Computed values

r2SCAN ΔSCF on r2SCAN+rVV10 geometries predicts that a Ni atom (in C10H9Ni; bonded to 4 C, and to 4 Mo of the surface) of reacted NiCp2 (split into C10H9Ni (on Mo) and H (on Mo)) on adsorbate-free Mo(110) (areal coverage of 0.89 per square nanometer) (remark: its lab check passed, but had no case like this; its calibration, in a metal, may not carry over; other products may be lower; less sure for a transition metal in a compound) has a Ni 2p3/2 core-level binding energy (CLBE, Fermi-level reference, aligned to one measured peak) of 853.21 eV. RPBE ΔSCF on r2SCAN+rVV10 geometries predicts that a surface Ni atom (bonded to 9 Ni, and to Mo of the adsorbate; 0.1 Å below the adsorbate-free surface's top heavy atom) beside reacted MoO2Cl2 (split into ClMoO2 (on Ni) and Cl (on Ni)) on bare Ni(111) (coverage 1.20 per nm²) (remark: its lab check passed, but had no case like this; its calibration, in a metal, may not carry over; other products may be lower; about the mean of a spin-split line) has a Ni 2p3/2 core-level binding energy (CLBE, Fermi-level reference, aligned to one measured peak) of 852.69 eV.